Calculated properties

1. hafnium palladium carbide (Hf₄PdC₃) [R-3m]: Boltzmann equation in r²SCAN+rVV10 (remark: without scattering by electrons; metallic, and in good metals electrons carry most of the heat; the lattice part leaves out scattering by electrons, so may be too high) anisotropy factor κ_lat(max)/κ_lat(min) at T = 300 K from the BTE with the r2SCAN meta-GGA 2.37, smallest eigenvalue of the κ_L tensor at 300 K (r2SCAN-BTE) 2.94 W m⁻¹ K⁻¹, BTE-calculated mean phonon thermal conductivity κ_ph at 300 K using the r²SCAN functional 5.63 W m⁻¹ K⁻¹, direction-averaged lattice thermal conductivity κ_L for 20 nm grains at 300 K from dispersion-corrected r2SCAN 2.91 W m⁻¹ K⁻¹
2. Ca4RuO6 [R-3c]: Boltzmann equation in r²SCAN (remark: without scattering by spins) anisotropy factor κ_lat(max)/κ_lat(min) at T = 300 K from the BTE with the r2SCAN meta-GGA 1.70, smallest eigenvalue of the κ_L tensor at 300 K (r2SCAN-BTE) 4.09 W m⁻¹ K⁻¹, r²SCAN-calculated mean κ_ph at 300 K 5.05 W m⁻¹ K⁻¹
3. B1 manganese monoxide: Boltzmann equation in r²SCAN+rVV10 (remark: without scattering by spins) anisotropy factor κ_lat(max)/κ_lat(min) at T = 300 K from the BTE with the r2SCAN meta-GGA 1.00, smallest eigenvalue of the κ_L tensor at 300 K (r2SCAN-BTE) 11.80 W m⁻¹ K⁻¹, BTE-calculated mean phonon thermal conductivity κ_ph at 300 K using the r²SCAN functional 11.80 W m⁻¹ K⁻¹; vs experimental value: thermal conductivity 11 W/(m K) (298 K)
4. sodium lanthanum osmium iodide (NaLa₆OsI₁₂) [R-3]: Boltzmann equation in r²SCAN (remark: without scattering by spins) anisotropy factor κ_lat(max)/κ_lat(min) at T = 300 K from the BTE with the r2SCAN meta-GGA 1.02, smallest eigenvalue of the κ_L tensor at 300 K (r2SCAN-BTE) 0.46 W m⁻¹ K⁻¹, BTE-calculated mean phonon thermal conductivity κ_ph at 300 K using the r²SCAN functional 0.46 W m⁻¹ K⁻¹
5. copper indium gallium selenide (Cu₃In₂GaSe₆) [C2]: Boltzmann equation in r²SCAN+rVV10 anisotropy factor κ_lat(max)/κ_lat(min) at T = 300 K from the BTE with the r2SCAN meta-GGA 1.10, smallest eigenvalue of the κ_L tensor at 300 K (r2SCAN-BTE) 5.54 W m⁻¹ K⁻¹, ⟨Γ/ω⟩ (phonon BTE, r2SCAN, 300 K) 2.96 %, direction-averaged lattice thermal conductivity κ_L at 300 K from dispersion-corrected r2SCAN 5.82 W m⁻¹ K⁻¹
6. calcium gallium oxide (CaGa₁₀O₁₆) [R3m]: Boltzmann equation in r²SCAN anisotropy factor κ_lat(max)/κ_lat(min) at T = 300 K from the BTE with the r2SCAN meta-GGA 1.40, smallest eigenvalue of the κ_L tensor at 300 K (r2SCAN-BTE) 3.97 W m⁻¹ K⁻¹, mean relative phonon linewidth at 300 K (r2SCAN) 2.7 %, BTE-calculated mean phonon thermal conductivity κ_ph at 300 K using the r²SCAN functional 4.50 W m⁻¹ K⁻¹
7. Be₄TeO₇ [F-43m]: Boltzmann equation in r²SCAN anisotropy factor κ_lat(max)/κ_lat(min) at T = 300 K from the BTE with the r2SCAN meta-GGA 1.00, smallest eigenvalue of the κ_L tensor at 300 K (r2SCAN-BTE) 68.00 W m⁻¹ K⁻¹, mean relative phonon linewidth at 300 K (r2SCAN) 0.3 %, BTE-calculated mean phonon thermal conductivity κ_ph at 300 K using the r²SCAN functional 68.00 W m⁻¹ K⁻¹
8. rock-salt manganese(II) selenide: Boltzmann equation in r²SCAN (remark: without scattering by spins) anisotropy factor κ_lat(max)/κ_lat(min) at T = 300 K from the BTE with the r2SCAN meta-GGA 1.00, smallest eigenvalue of the κ_L tensor at 300 K (r2SCAN-BTE) 4.70 W m⁻¹ K⁻¹, r²SCAN-calculated mean κ_ph at 300 K 4.7 W m⁻¹ K⁻¹
9. MgZn4Te5 [P3m1]: Boltzmann equation in r²SCAN+rVV10 anisotropy factor κ_lat(max)/κ_lat(min) at T = 300 K from the BTE with the r2SCAN meta-GGA 1.65, smallest eigenvalue of the κ_L tensor at 300 K (r2SCAN-BTE) 7.53 W m⁻¹ K⁻¹, mean fractional phonon linewidth ⟨Γ/ω⟩ at T = 300 K from vdW-corrected r²SCAN 1.0 %, BTE-calculated mean phonon thermal conductivity κ_ph at 300 K using the r²SCAN functional 10.79 W m⁻¹ K⁻¹
10. Gd3GaO [Pm-3m]: Boltzmann equation in r²SCAN (remark: without scattering by electrons or spins; metallic, and in good metals electrons carry most of the heat; the lattice part leaves out scattering by electrons, so may be too high) anisotropy factor κ_lat(max)/κ_lat(min) at T = 300 K from the BTE with the r2SCAN meta-GGA 1.00, lattice thermal conductivity along the least conductive direction at 300 K (r2SCAN) 4.01 W m⁻¹ K⁻¹, BTE-calculated mean phonon thermal conductivity κ_ph at 300 K using the r²SCAN functional 4.01 W m⁻¹ K⁻¹
11. magnesium cadmium selenide (Mg₂CdSe₃) [Cc]: Boltzmann equation in r²SCAN+rVV10 anisotropy factor κ_lat(max)/κ_lat(min) at T = 300 K from the BTE with the r2SCAN meta-GGA 1.16, smallest eigenvalue of the κ_L tensor at 300 K (r2SCAN-BTE) 4.95 W m⁻¹ K⁻¹, ⟨Γ/ω⟩ (phonon BTE, r2SCAN, 300 K) 1.00 %, direction-averaged lattice thermal conductivity κ_L at 300 K from dispersion-corrected r2SCAN 5.3 W m⁻¹ K⁻¹
12. Ba2MnS3 [Pnma]: Boltzmann equation in r²SCAN+rVV10 (remark: without scattering by spins) anisotropy factor κ_lat(max)/κ_lat(min) at T = 300 K from the BTE with the r2SCAN meta-GGA 1.75, smallest eigenvalue of the κ_L tensor at 300 K (r2SCAN-BTE) 1.90 W m⁻¹ K⁻¹, direction-averaged lattice thermal conductivity κ_L at 300 K from dispersion-corrected r2SCAN 2.48 W m⁻¹ K⁻¹
13. Y2IrO6 [P21/c]: Boltzmann equation in r²SCAN (remark: without scattering by spins) anisotropy factor κ_lat(max)/κ_lat(min) at T = 300 K from the BTE with the r2SCAN meta-GGA 2.08, smallest eigenvalue of the κ_L tensor at 300 K (r2SCAN-BTE) 2.34 W m⁻¹ K⁻¹, r²SCAN-calculated mean κ_ph at 300 K 3.75 W m⁻¹ K⁻¹
14. copper indium chromium sulfide (CuInCr₄S₈) [F-43m]: Boltzmann equation in r²SCAN (remark: without scattering by spins) anisotropy factor κ_lat(max)/κ_lat(min) at T = 300 K from the BTE with the r2SCAN meta-GGA 1.00, smallest eigenvalue of the κ_L tensor at 300 K (r2SCAN-BTE) 12.54 W m⁻¹ K⁻¹, r²SCAN-calculated mean κ_ph at 300 K 12.5 W m⁻¹ K⁻¹
15. strontium zirconium phosphide (SrZrP₂) [R-3m]: Boltzmann equation in r²SCAN (remark: without scattering by electrons; metallic, and in good metals electrons carry most of the heat; the lattice part leaves out scattering by electrons, so may be too high) anisotropy factor κ_lat(max)/κ_lat(min) at T = 300 K from the BTE with the r2SCAN meta-GGA 1.02, smallest eigenvalue of the κ_L tensor at 300 K (r2SCAN-BTE) 9.08 W m⁻¹ K⁻¹, r²SCAN-calculated mean κ_ph at 300 K 9.2 W m⁻¹ K⁻¹
16. Y4NiMn3O12 [P-1]: Boltzmann equation in r²SCAN (remark: without scattering by electrons or spins) anisotropy factor κ_lat(max)/κ_lat(min) at T = 300 K from the BTE with the r2SCAN meta-GGA 1.13, smallest eigenvalue of the κ_L tensor at 300 K (r2SCAN-BTE) 5.57 W m⁻¹ K⁻¹, BTE-calculated mean phonon thermal conductivity κ_ph at 300 K using the r²SCAN functional 5.99 W m⁻¹ K⁻¹